unsupported 8-cation-layer HfO₂ (101) slab cleaved from the monoclinic P21/c phase, with 3 H2O taken up on each face per 41 Å² cell by r²SCAN+rVV10 (remark: not checked against measurements) -> energy with respect to the bulk monoclinic (P21/c) phase and isolated H₂O at 0 K 24.1 meV per cation